When gaseous SeCl4⁺ (doublet, in loosely held pieces, cation of: selenium tetrachloride) is calculated with ωB97X-D3(BJ), the shortest d(Se–Cl) is 2.095 Å.